Within r2SCAN+U+rVV10 shifted to the HSE06 gap, MnNiCsCl6 (C2) is found to have a refractive index at 589 nm (at 37° from a) of 1.70, a refractive index at 589 nm (at 39° from c) of 1.97 and a refractive index at 589 nm (along b) of 2.22.
SnNi3La2Ge4 (P-4m2) was studied in r2SCAN, where its electrons per atom (filled shells, Sn 5s) equals 1.2, its band centre from the Fermi level (filled shells, Sn 5s) equals -8.55 eV, its electrons per atom (filled shells, Sn 5p) equals 2.5, its band centre from the Fermi level (filled shells, Sn 5p) equals -4.42 eV, its electrons per atom (filled shells, Ge 4s) equals 1.4 and its band centre from the Fermi level (filled shells, Ge 4s) equals -8.94 eV.